Task: estimate the GGA-PBEsol result for Be1 Cu2 Si1 Te4 in I$\bar{4}$.
Answer: wavenumber of the lowest-lying optical phonon at the Brillouin zone centre (negative if imaginary) 61.00 1/cm, orientation-averaged phonon thermal conductivity at room temperature 12.98 W/mK, phonon thermal conductivity κ$_{ph}$ in the plane normal to c at room temperature 13.13 W/mK, c-axis lattice thermal conductivity at room temperature 12.67 W/mK and average lattice thermal conductivity of the isotopically pure crystal at room temperature 13.44 W/mK

Q: What does r²SCAN give for As2 Ba1 in C2/c?
A: The wavenumber of the lowest-lying optical phonon at the Brillouin zone centre (negative if imaginary) is 47.49 1/cm.

Task: estimate the HSE result for Ga3 Ir2 Pd1 in P4/mmm.
Answer: wavenumber of the lowest-lying optical phonon at the Brillouin zone centre (negative if imaginary) 48.55 1/cm

Task: estimate the PET-MAD-S 1.6 (machine-learned potential) result for ordered In$_{0.25}$Al$_{0.75}$As$_{0.25}$Sb$_{0.75}$ in P3m1.
Answer: wavenumber of the lowest-lying optical phonon at the Brillouin zone centre (negative if imaginary) 32.80 1/cm

Task: estimate the GGA-PBEsol result for ordered Hg$_{0.2}$Zn$_{0.8}$Te in R3m (2 GPa).
Answer: wavenumber of the lowest-lying optical phonon at the Brillouin zone centre (negative if imaginary) 18.57 1/cm

Q: What does GGA-PBEsol give for Pb7S5SeTe in R3m?
A: The wavenumber of the lowest-lying optical phonon at the Brillouin zone centre (negative if imaginary) is 24.85 1/cm.

As measured, InSb (F-43m) has a thermal conductivity of 0.16 W/(cm K) (300 K, lattice part, n-type). As measured, unstrained InSb (cubic, F-43m) has a thermal conductivity of 17 W/(m K) (300 K). As measured, unstrained InSb (sphalerite, F-43m) has a thermal conductivity of 16 W/(m K) (300 K).
Task: estimate the GGA-PBEsol result for wurtzite indium(III) antimonide ((0001) plane strained biaxially by -1.5%).
Answer: wavenumber of the lowest-lying optical phonon at the Brillouin zone centre (negative if imaginary) 29.74 1/cm, orientation-averaged phonon thermal conductivity at room temperature 9.922 W/mK, phonon thermal conductivity κ$_{ph}$ in the plane normal to c at room temperature 9.362 W/mK, c-axis lattice thermal conductivity at room temperature 11.04 W/mK and average lattice thermal conductivity of the isotopically pure crystal at room temperature 9.965 W/mK

Task: estimate the GGA-PBEsol result for Ba1 Pt2 Zn2 in I4/mmm ([100], [001] shear strain component = +3.38%).
Answer: wavenumber of the lowest-lying optical phonon at the Brillouin zone centre (negative if imaginary) 60.49 1/cm